Computed values

compound, space group, functional, volume per atom [Å³ per atom]
intermetallic Fe₂Co, "P-3m1, no. 164", r2SCAN, 11